PBEsol on rescaled r2SCAN geometries run on NbP [I41md, no. 109], freestanding 1.75 nm thick membrane with (112) surface orientation, made, asymmetric slab of 16 atomic layers, Nb-terminated top surface, T = 300 K, transport along [11-1] (remark: not checked against measurements; functionals differ widely on its moments) finished: ballistic conductance per unit width for a Fermi level shift of -0.2 eV = 3.43 G₀/nm, ballistic conductance per unit width for a Fermi level shift of -0.1 eV = 2.95 G₀/nm, ballistic conductance per unit width for a Fermi level shift of +0.1 eV = 3.39 G₀/nm, ballistic conductance per unit width for a Fermi level shift of +0.2 eV = 5.08 G₀/nm